PdPS (Pbcn) by r2SCAN+rVV10 -> layer thickness between outermost nuclei 4.14 Å, layer spacing in the crystal 6.70 Å, shortest contact between layers 3.27 Å
WO(P2O7) (Pnma) by r2SCAN+rVV10 -> layer thickness between outermost nuclei 8.44 Å, layer spacing in the crystal 8.18 Å, shortest contact between layers 2.75 Å
Y2La3Se6 (R-3m, #166) by r2SCAN+rVV10 -> layer thickness between outermost nuclei 17.21 Å, layer strain when freed 0.0 %, layer spacing in the crystal 20.36 Å, shortest contact between layers 3.98 Å
GdPSe3S (P-1) by r2SCAN+rVV10 -> layer thickness between outermost nuclei 5.62 Å, layer spacing in the crystal 7.07 Å, shortest contact between layers 3.64 Å
AlSe (R-3m, #166) by r2SCAN+rVV10 -> layer thickness between outermost nuclei 4.85 Å, layer strain when freed 0.0 %, layer spacing in the crystal 8.20 Å, shortest contact between layers 3.99 Å
C4H6O6Zn (P21/c, #14) by r2SCAN+rVV10 -> layer thickness between outermost nuclei 4.25 Å, layer spacing in the crystal 5.08 Å, shortest contact between layers 1.61 Å
C16H20Mo6N6O22Zn (P-1, #2) by r2SCAN+rVV10 -> layer thickness between outermost nuclei 11.62 Å, layer spacing in the crystal 9.40 Å, shortest contact between layers 1.95 Å
C2H5LiS (P21/c) by r2SCAN+rVV10 -> layer thickness between outermost nuclei 6.69 Å, layer spacing in the crystal 7.82 Å, shortest contact between layers 2.43 Å
VBr2 (P-3m1, #164) by r2SCAN+U+rVV10 -> layer thickness between outermost nuclei 3.01 Å, layer strain when freed 0.0 %, layer spacing in the crystal 6.22 Å, shortest contact between layers 3.86 Å
C12H8CuN4O2 (P21, #4) by r2SCAN+rVV10 -> layer thickness between outermost nuclei 9.29 Å, layer spacing in the crystal 7.88 Å, shortest contact between layers 2.52 Å
InBr3 (C2/m, #12) by r2SCAN+rVV10 -> layer thickness between outermost nuclei 3.11 Å, layer strain when freed 0.0 %, layer spacing in the crystal 6.31 Å, shortest contact between layers 3.87 Å
AlPdBa2 (R3m, #160) by r2SCAN+rVV10 -> layer thickness between outermost nuclei 4.24 Å, layer strain when freed 2.2 %, layer spacing in the crystal 8.82 Å, shortest contact between layers 5.01 Å
RhNi2Te6 (P-31m, #162) by r2SCAN+rVV10 -> layer thickness between outermost nuclei 2.81 Å, layer strain when freed -3.7 %, layer spacing in the crystal 5.30 Å, shortest contact between layers 3.46 Å
TaSeS (R3m, #160) by r2SCAN+rVV10 -> layer thickness between outermost nuclei 3.21 Å, layer strain when freed 0.0 %, layer spacing in the crystal 6.30 Å, shortest contact between layers 3.65 Å
CrPd3Te8 (C2/m, #12) by r2SCAN+rVV10 -> layer thickness between outermost nuclei 3.04 Å, layer spacing in the crystal 5.34 Å, shortest contact between layers 3.35 Å
C8H6FKO3 (P21/c, #14) by r2SCAN+rVV10 -> layer thickness between outermost nuclei 17.17 Å, layer spacing in the crystal 17.61 Å, shortest contact between layers 2.53 Å
Bi2O5Te (Aem2, #39) by r2SCAN+rVV10 -> layer thickness between outermost nuclei 9.81 Å, layer spacing in the crystal 11.54 Å, shortest contact between layers 2.88 Å
La2PI2 (P-3m1, #164) by r2SCAN+rVV10 -> layer thickness between outermost nuclei 7.50 Å, layer strain when freed 0.0 %, layer spacing in the crystal 10.91 Å, shortest contact between layers 4.24 Å
Cu3(SeO3)2Cl2 (C2/m) by r2SCAN+rVV10 -> layer thickness between outermost nuclei 5.42 Å, layer spacing in the crystal 7.06 Å, shortest contact between layers 3.34 Å
YbSiTe3 (R-3, #148) by r2SCAN+rVV10 -> layer thickness between outermost nuclei 4.02 Å, layer spacing in the crystal 6.98 Å, shortest contact between layers 4.01 Å
InAuS2 (Ibam, #72) by r2SCAN+rVV10 -> layer thickness between outermost nuclei 2.79 Å, layer spacing in the crystal 4.42 Å, shortest contact between layers 3.38 Å
In2CdBr2Cl2 (C2/m, #12) by r2SCAN+rVV10 -> layer thickness between outermost nuclei 4.07 Å, layer spacing in the crystal 6.82 Å, shortest contact between layers 3.60 Å
VTe2 (C2/m) by r2SCAN+rVV10 -> layer thickness between outermost nuclei 3.42 Å, layer spacing in the crystal 6.49 Å, shortest contact between layers 3.82 Å
VO5P (P4/n, #85) by r2SCAN+rVV10 -> layer thickness between outermost nuclei 5.79 Å, layer strain when freed -1.8 %, layer spacing in the crystal 4.24 Å, shortest contact between layers 2.67 Å